{"compound": "wurtzite ZnS", "method": "G0W0 with the Wannier-Mott model (from r²SCAN)", "lowest direct exciton energy (G0W0+BSE) [eV]": 3.69}
{"compound": "MgBaAsH", "space_group": "P31m, No. 157", "method": "G0W0 with the Wannier-Mott model (from r²SCAN)", "lowest direct exciton energy (G0W0+BSE) [eV]": 2.85}